DFT results

With r2SCAN+U shifted to the HSE06 gap, we obtain for Mo<sub>2</sub>NiPbO<sub>8</sub> (P-3m1) an ordinary-ray index of refraction at a wavelength of 589 nm of 2.14 and a c-axis refractive index at 589 nm of 2.11.
Calculations on C<sub>16</sub>H<sub>16</sub>N<sub>2</sub>O<sub>3</sub> (P-1) with r2SCAN+rVV10 yield an E<sub>f</sub> of -0.19 eV/atom.
Calculations on ScCdRbS<sub>3</sub> (P2<sub>1</sub>/m) with r2SCAN+rVV10 yield a 4p-projected electron count per Rb site in the occupied bands of 6.0, a band center ε_4p − E<sub>VBM</sub> of occupied Rb states of -10.19 eV, a 4d-projected electron count per Cd site in the occupied bands of 10, a band center ε_4d − E<sub>VBM</sub> of occupied Cd states of -7.97 eV, a 3d-projected electron count per Sc site in the occupied bands of 1.6 and a 3p-projected electron count per S site in the occupied bands of 5.0.
With r2SCAN+rVV10 shifted to the HSE06 gap, we obtain for Pu<sub>2</sub>CrK<sub>3</sub>Se<sub>6</sub> (C2/m) a calculated absorption onset relative to the band gap of 0.23 eV, a photon energy at which the direct absorption coefficient reaches 10 μm⁻¹ of 1.79 eV, a direct contribution to the absorption coefficient at 589 nm of 15 per μm and an ideal PCE at 0.5 μm absorber thickness (direct transitions only) of 24.7 %.
With DFT (r2SCAN), we obtain for Mg4IrIn (C2/c) a principal EFG component V<sub>zz</sub> at the In site of 5.69 ×10²¹ V/m², a η of the EFG at In of 0.85, an In quadrupolar coupling constant C<sub>Q</sub> (absolute value) of 106 MHz and a highest pure quadrupole resonance frequency of indium of 16.6 MHz.
Calculations on La5CoPb3 (P63/mcm) with DFT (r2SCAN) yield a density of 7.88 g/cm³.
With r2SCAN+U, we obtain for FeNiLi<sub>4</sub>O<sub>6</sub> (C2) a mean Bader charge on lithium atoms of 0.90 e, a mean Bader charge on nickel atoms of 1.53 e, a mean Bader charge on iron atoms of 1.82 e and a mean Bader charge on oxygen atoms of -1.16 e.
Calculations on PdCo<sub>2</sub>La<sub>2</sub>P<sub>4</sub> (P-4m2) with DFT (r2SCAN) yield a magnetic moment of 0.00 Bohr magnetons per atom.
Calculations on InZrHfC (R3m) with DFT (r2SCAN) yield a lightness in the CIE L*a*b* color space of 73, a CIE 1976 a* coordinate of 1, a b* coordinate in CIELAB colour space of 1 and a CIELAB chroma of 2.
Calculations on Al<sub>7</sub>PdLa<sub>2</sub> (P-4m2) with DFT (r2SCAN) yield a plasma frequency of 2.92 eV, a r.m.s. Fermi speed of 4.61 ×10⁵ m/s, a figure of merit ρ<sub>0λ</sub> of 27.9 ×10⁻¹⁶ Ω m², a plasma frequency along the direction where it is lowest of 2.08 eV, a plasma frequency along the direction where it is highest of 3.25 eV and a ρλ product along the best axis of 22.8 ×10⁻¹⁶ Ω m².
With r2SCAN+rVV10, we obtain for ZnCuRh<sub>2</sub>Ba<sub>4</sub> (P-6m2) a B<sub>0</sub> of 22 GPa.
With r2SCAN+rVV10, we obtain for CaRbSb (P4/nmm) an in-plane (ab) hole effective mass of 2.2 mₑ and a c-axis hole effective mass of 31 mₑ.